When Sn3MgO4 [Amm2, #38] ((001) in-plane biaxial strain of -0.8%) is calculated with PBE+D3(BJ), the εs is 14.7. When O2-LiCoO2 [P63mc] (-2.25% biaxial strain in the (0001) plane) is calculated with DFT (PBEsol) (remark: doubtful), the εs is 14.8.